Calculated properties

Calculations on a Mn(i) center in GaSb-I with HSE06 (remark: this charge state isn't settled) yield a minimum Mn–Ga interatomic distance in charge state +2 of 2.69 angstrom and a minimum Mn–Ga interatomic distance in charge state +1 of 2.59 angstrom.